We ran r²SCAN+rVV10 on LiCdBS$_{3}$ (space group Cc) and found that its theoretical bandgap energy is 3.2 eV.

We ran GGA-PBE on CsICl$_{2}$ (space group R$\bar{3}$m) and found that its magnetic moment per atom is 0.0 μB/atom.

We ran r2SCAN meta-GGA on NaCu2Si (space group R-3m) and found that its ρ(300 K) is 11 μΩ cm.

We ran Boltzmann equation in PET-MAD, on a structure that the potential relaxed and DFT didn't on CuGa3P2S2 (space group Pmn21) (temperature: 300) and found that its average lattice thermal conductivity at 300 K from the Boltzmann transport equation with a machine-learned potential is 14.62 W m-1 K-1, its BTE-calculated κ$_{latt}$ in the direction of easiest heat flow at 300 K (ML interatomic potential) is 15.74 W m-1 K-1, its MLIP-BTE phonon thermal conductivity at 300 K, minimised over all directions is 13.46 W m-1 K-1, its ratio of largest to smallest principal lattice thermal conductivity at 300 K from the phonon Boltzmann equation with a machine-learnt potential is 1.17, its MLIP-BTE average κ$_{lat}$ at 300 K with no isotope scattering is 14.74 W m-1 K-1 and its mode-averaged relative phonon linewidth ⟨Γ/ω⟩ (MLFF + BTE, 300 K) is 1.7 %.

We ran r2SCAN meta-GGA on Li$_{3}$PbSn$_{2}$ (space group P4/mmm) and found that its density ρ is 6.01 g/cc, its energy above the convex hull of competing phases is 16 meV/atom, its E$_{coh}$ is 2.66 eV/atom and its DOS at E$_{F}$ is 0.32 per eV per atom.

When Lu2RhIr (space group Fm-3m) is calculated with linear response in PBEsol, the electron-phonon coupling constant is 0.07.

We ran GGA-PBEsol on antiperovskite Sc$_{3}$AlC (space group Pm$\bar{3}$m) and found that its PBEsol orientation-averaged coefficient of linear thermal expansion α at 300 K in the full quasiharmonic approximation is 7.7 10⁻⁶/K, its fraction of the positive thermal expansion canceled by negative-Grüneisen modes at 300 K (PBEsol) is 0.0 % and its PBEsol thermal expansion mismatch with 8 × 10⁻⁶/K (average linear coefficient from 300 to 1000 K) is 0.5 10⁻⁶/K.

In the lab, Na2SiO3 (Cmc21) shows a density of 2.614 g/cm³. When Na2SiO3 (space group Cmc21) is calculated with r2SCAN meta-GGA, the density ρ is 2.65 g/cc, the energy above the convex hull of competing phases is -46 meV/atom and the E$_{coh}$ is 5.11 eV/atom.

We ran time-dependent LDA on MoBeB$_{4}$ (space group P$\bar{6}$m2) and found that its TDDFT principal electron energy-loss peak position is 24.6 eV.

We ran r²SCAN, static, by perturbation theory on Sr$_{2}$CaSi$_{3}$P$_{6}$ (space group I$\bar{4}$2d) and found that its static powder d$_{eff}$ is 20.86 pm/V and its maximum static SHG coefficient for parallel polarizations is 28.50 pm/V.

When half-Heusler FeTiTe (compare: mixture) is calculated with RPBE against the same mixture, the energy above the competing-phase mixture (RPBE) is 37 meV/atom.

When SbPO$_{4}$ (space group P2$_{1}$/m) is calculated with HSE06 hybrid DFT, the ε$_{∞}$ is 3.13, the min ω$_{opt}$(Γ) is 59 cm^-1 and the highest optical phonon frequency for q → 0 including the nonanalytic term is 1209 cm^-1.

We ran r2SCAN meta-GGA on Li$_{3}$Ga$_{4}$ (space group P$\bar{4}$m2) and found that its volume per atom is 16 Å³/atom.

We ran linear response in PBEsol on Ac4Bi3Po (space group Pm-3m) and found that its electron-phonon coupling constant is 0.21.

We ran r2SCAN meta-GGA on NaPbF3 (space group P63) and found that its density ρ is 5.81 g/cc and its E$_{coh}$ is 3.96 eV/atom.

When 2H-SnS2 (space group P-3m1) (temperature: 600, carriers: electrons, doping: 20) is calculated with AMSET in r²SCAN with spin-orbit coupling, the thermopower from AMSET at 600 K for electron doping of 10²⁰ cm⁻³ is -248 μV K⁻¹.

When AgSbS$_{2}$ (space group Cmc2$_{1}$) is calculated with DD-r²SCANH with spin-orbit coupling, the excess of the smallest direct bandgap over the fundamental bandgap at the DD-r2SCANH level is 0.36 eV.

We ran r2SCAN meta-GGA on MnCu$_{2}$P$_{2}$ (space group P$\bar{4}$m2) and found that its density ρ is 5.11 g/cc, its energy above the convex hull of competing phases is 109 meV/atom, its E$_{coh}$ is 3.75 eV/atom and its DOS at E$_{F}$ is 0.29 per eV per atom.

We ran HSE06 hybrid DFT on PtHfSe2S2 (space group P2/m) and found that its theoretical bandgap energy is 1.2 eV.

When Y3Ru2Ge3 (space group Cmcm) is calculated with r2SCAN meta-GGA, the volume per atom is 20 Å³/atom.

When Li2HgSnTe4 (space group I-4) is calculated with r2SCAN meta-GGA, the lowest direct bandgap of the r²SCAN bands used as model input is 1.40 eV.

When WRe$_{2}$Al (space group Fm$\bar{3}$m) is calculated with time-dependent r²SCAN, the TDDFT principal electron energy-loss peak position is 25.5 eV.

When α-NaAsF$_{6}$ is calculated with r²SCAN, of the electrons alone, at long wavelengths, the optical index n is 1.359 and the birefringence Δn is 0.002.

When Nd$_{3}$TaO$_{7}$ (space group Cmcm) is calculated with r2SCAN meta-GGA, the density ρ is 7.63 g/cc and the energy above the convex hull of competing phases is 7 meV/atom.